DFT results

crystal, symmetry, case, method, remark, result, experiment
β-arsenic(III) telluride, -, (0001) in-plane biaxial strain of +0.8%, BEEF-vdW, -, lowest zone-center optical phonon frequency (negative if imaginary) -48.72 1/cm, -
YCu₂GeSi, I4mm, -, AM05, -, "C33 208.8 GPa; C44 83.84 GPa; Poisson's ratio (Voigt–Reuss–Hill average) 0.259; polycrystalline longitudinal elastic wave velocity v_l 5.741 km/s; speed of sound (shear waves, polycrystal) 3.273 km/s; Debye temperature Θ_D from the average sound velocity 432.0 K", -
BaPt₄Cd, F4̄3m, -, HSE, -, atomic volume 19 Å³/atom, -
Cu4AgIn, Cmmm, -, HSE, without LO-TO splitting, top zone-centre optical mode 200 1/cm, -
HfZrMn₄, F4̄3m, -1% uniaxial deformation along [110], GGA-PBEsol, -, total magnetic moment per atom 0.4 μB per atom, -
zinc-blende aluminium phosphide, F4̄3m, (110) in-plane biaxial strain of -1%, HSE, -, computed lowest direct band-gap energy E_dir 4.305 eV, "unstrained AlP (F-43m): smallest direct gap = 3.6 eV (298 K, at zone centre)"
Ta₃Ru, Pm3̄n, keeping the Mo₃Ru lattice, r²SCAN, -, avg. NN distance r_NN 2.551 Å; average distance from the Ta site to its 14 nearest neighbors 2.880 Å, -
Ca₄AuCu, I422, -, r²SCAN, -, atomic volume 29 Å³/atom, -
NiSnIn, Imma, -, HISS, -, computed VBM–CBM gap 0.0 eV, -
InB₄P₅, R3m, -, PET-OMat-S (machine-learned potential), without LO-TO splitting, top zone-centre optical mode 781 1/cm, -
YRu₂Ga₂B, P4/mmm, -, r²SCAN, -, (ρλ)_c 27.65 10⁻¹⁶ Ω m², -
Si₂Se₃, R3̄m, -, rVV10, -, C33 43.87 GPa; C44 7.37 GPa; Poisson's ratio (Voigt–Reuss–Hill average) 0.327, -
Sr₂ZnO₂Cl₂, C2/m, -, MACE-MPA-0 (machine-learned potential), -, lowest zone-center optical phonon frequency (negative if imaginary) 55.48 1/cm, -
In₂PSb, P3m1, -, PET-MAD-S 1.6 (machine-learned potential), -, bulk elastic modulus 52 GPa, -
HfTiN₂S, I4mm, (001) in-plane biaxial strain of -1%, r²SCAN, -, strain energy 2.595 meV per atom; mean in-plane stress σ_∥ (positive = tensile) -2.273 GPa, -
1T-hafnium(IV) selenide, P3̄m1, -, r2SCAN+rVV10, -, atomic volume 25 Å³/atom, -
wolframite-type gallium orthotantalate, P2/c, (001) in-plane biaxial strain of -2.4%, DFT-LDA, -, computed lowest direct band-gap energy E_dir 3.578 eV, -
Pb₃Zn₂SeTe₄, R3m, -, GGA-PBEsol, -, atomic volume 35 Å³/atom, -
Mn₃MoRu₂, P4/mmm, -, PET-OMat-S (machine-learned potential), -, formation energy from the elements 0.1 eV/atom, -
Ra₂YAsO₆, Fm3̄m, -, DSH, -, computed VBM–CBM gap 6.5 eV, -
alpha-cristobalite gallium orthophosphate, -, -, GGA-PBEsol, -, bulk elastic modulus 17 GPa, -
H3SBr, R3m, +3% uniaxial strain along [1-100], PBEsol+D4, -, lowest zone-center optical phonon frequency (negative if imaginary) 107.8 1/cm, -
Sr₂IBr₃, P4̄m2, -, AM05, -, m_h* (harmonic average over directions) 0.800 m₀, -
KSr₂SbO, P4/mmm, -, HSE, -, electron effective mass 0.19 m₀, -